Simulation summary

Task: estimate the r2SCAN+rVV10 result for RaSrAt$_{4}$ (Pm, #6).
Answer: E$_{form}$ -1.69 eV per atom

Task: estimate the r2SCAN result for LuHfCo6B4 (P6/mmm).
Answer: E$_{form}$ -0.46 eV per atom

Q: What does r2SCAN+rVV10 give for HgSnTeO$_{6}$ (P4$_{2}$nm, #102)?
A: The E$_{form}$ is -1.17 eV per atom.

Q: What does r2SCAN give for EuNiGa$_{4}$ (Cmcm, #63)?
A: The E$_{form}$ is -0.51 eV per atom.

Q: What does r2SCAN give for tetragonal Co2NaGe2 (I4/mmm)?
A: The E$_{form}$ is -0.06 eV per atom.

Task: estimate the r2SCAN result for La$_{2}$AgRuO$_{6}$ (Pnnm, #58).
Answer: E$_{form}$ -2.29 eV per atom

Q: What does r2SCAN give for Li$_{5}$DyS$_{4}$ (R-3m, #166)?
A: The E$_{form}$ is -1.72 eV per atom.

Task: estimate the HSE06 result for Ba3Lu2Hf3O12 (P21/m) (no spin).
Answer: E$_{form}$ -3.42 eV per atom

Task: estimate the r2SCAN+rVV10 result for AlHSe (P-6m2).
Answer: E$_{form}$ -0.39 eV per atom

Task: estimate the HSEsol result for BaCuScSe$_{3}$ (Cmcm, #63).
Answer: E$_{form}$ -1.76 eV per atom

Q: What does r2SCAN+U+rVV10 give for Al(OH)$_{3}$ (R3c, #161)?
A: The E$_{form}$ is -1.92 eV per atom.
As measured, Al(OH)3 (amorphous) has a formation enthalpy of -305 kcal/mol (298 K).

Task: estimate the PBE result for PdZrF$_{6}$ (R-3, #148).
Answer: E$_{form}$ -2.73 eV per atom